Calculated properties

Crystal  Space group  expt.  Method  Remark  Volume scaling exponent of the magnetic moment  Bulk modulus [GPa]
SrIrPt  Imma  -  DFT-r2SCAN  -  5.23  146
Sc2CoPdGa4  Amm2  -  DFT-r2SCAN  -  3.90  113
Ti2AuZn2  P4/mbm  -  DFT-r2SCAN  -  9.57  123
Ti2Mn4Al3C3  C2/c  -  DFT-r2SCAN  -  1.71  127
Cr3Sn2Se8  C2/m  -  DFT-r2SCAN  -  0.31  41.0
FeCo2Sn3  Pmma  -  DFT-r2SCAN  -  2.18  102
Ni3CrSe4  P-43m  -  DFT-r2SCAN  -  1.22  48.2
HfTiCoIn  P4mm  -  DFT-r2SCAN  -  0.91  122
HfNi6Al  P4/mmm  -  DFT-r2SCAN  -  1.20  201
Cu2NiSiS4  Fmm2  -  DFT-r2SCAN  -  0.45  87.7
RuO2  P21/c  RuO2 (P42/mnm): bulk modulus 270 GPa  DFT-r2SCAN  -  3.13  251
Mn3AuN  Pm-3m  -  DFT-r2SCAN  -  0.56  148
TaCoRhIr  Pmmm  -  DFT-r2SCAN  -  2.42  260
CaLaBi  I4/mmm  -  r2SCAN+rVV10  -  1.36  39.4
Ba3GaSb  C2/m  -  r2SCAN+rVV10  -  0.71  21.1
Mn4InGeC2  P-6m2  -  DFT-r2SCAN  -  1.30  138
Mn3CrSe6  R-3  -  DFT-r2SCAN  -  0.38  49.8
Sr3Ge2  P4/mbm  -  DFT-r2SCAN  -  2.60  32.4
CrNb2Te4  C2/m  -  DFT-r2SCAN  -  0.64  62.8
BaNdMn2O5  P4/mmm  -  r2SCAN+U  4f moments left out  0.25  126
CoPd4Pt4  I4/mmm  -  DFT-r2SCAN  -  0.74  216
La10Ga5Cl4  I4/mcm  -  r2SCAN+rVV10  -  5.48  48.3
Ti2TaPt  Ama2  -  DFT-r2SCAN  -  5.90  193
antiperovskite Mn3CuN  Pm-3m  -  DFT-r2SCAN  -  0.58  136
α-CoSn3  -  -  DFT-r2SCAN  -  4.67  46.9
Fe7PtN2  Fm-3m  -  DFT-r2SCAN  -  0.47  212
ScAgAl  P-6m2  -  DFT-r2SCAN  -  -1.28  87.9
LaY4Mg5  P4/mmm  -  DFT-r2SCAN  -  1.75  40.9
MnPt3Sb8  R-3  -  DFT-r2SCAN  -  1.27  96.5
CuPtS4  C2/c  -  r2SCAN+rVV10  -  -1.00  8.1
Sc2Ni9Sn  P4/mmm  -  DFT-r2SCAN  -  1.59  169
La2Nb2O5Se2  I4/mmm  -  DFT-r2SCAN  -  0.28  103